DFT results

formula & space group & case & functional & remark & result & experiment \\
\hline
corundum-type Cr$_2$O$_3$ & - & - & r²SCAN+rVV10 & not the ground state & net moment 1.20 μB/atom & - \\
tetragonal Al$_2$Mg$_6$Ba & P4/mmm & - & PET-MAD-S 1.6 (machine-learned potential) & without LO-TO splitting & top optical phonon 274 cm-1 & - \\
YSi2TaO8 & I-4m2 & - & r2SCAN & - & mean electron mass 2.10 m_e & - \\
tetragonal LuLiS$_2$ & I4$_1$/amd & - & PET-MAD-S 1.6+D3(BJ) (machine-learned potential) & - & elastic constant C44 39.76 GPa; Poisson's ratio (Hill average) 0.195; longitudinal speed of sound in a polycrystal 4.770 km/s; transverse speed of sound in a polycrystal 2.936 km/s; elastic Debye temperature 361.8 K & - \\
tetragonal SnHg$_2$GeAs$_4$ & I$\bar{4}$ & - & r2SCAN & metallic, and in good metals electrons carry most of the heat; the lattice part leaves out scattering by electrons, so may be too high & lowest optical phonon at the zone centre (negative if imaginary) 22.35 cm⁻¹; lattice thermal conductivity across the c axis at 300 K 1.145 W/(m K) & - \\
ZrNbRe2 & P4/mmm & +3.38% shear strain between [100] and [001] & mBEEF & - & calculated band gap 0.00 eV & - \\
In3P2Bi & I-4m2 & on the lattice of In3P2Sb & HSE06 & - & calculated band gap 0.00 eV & - \\
tetragonal TlKH$_2$Cl$_4$ & I422 & - & PET-MAD-S 1.6 (machine-learned potential) & - & elastic constant C44 6.82 GPa; Poisson's ratio (Hill average) 0.306; longitudinal speed of sound in a polycrystal 2.935 km/s; transverse speed of sound in a polycrystal 1.553 km/s; elastic Debye temperature 178.7 K & - \\
rock-salt BaO & Fm$\bar{3}$m & under biaxial strain of -1% in the (001) plane & HSE06 & - & calculated band gap 3.18 eV & unstrained BaO (NaCl structure, Fm-3m): band gap = 3.98 eV (2 K, direct, at X) \\
trigonal SnSi$_5$ & P3m1 & under biaxial strain of -1.5% in the (0001) plane & PBEsol & - & energy relative to the unstrained cell 5.574 meV/atom; mean in-plane stress, positive in tension -2.728 GPa & - \\
rhombohedral Al$_2$Ga$_2$BSb$_5$ & R3m & - & MS0 & doubtful: it includes the strain energy of another functional's geometry & energy of formation 0.02 eV/atom & - \\
SiGe & Pmma & - & Tersoff (force field) & - & volume 21.3 Å³/atom & - \\